First-principles data

formula, space group, theory, result
CoZn, P4/mmm, vdW-DF-cx, average volume per atom 12 Å3/atom
In1 Pt6 Sb1, P4/mmm, SCAN+rVV10, electronic density of states near the Fermi level (within about 0.2 eV) 0.372 states/eV per atom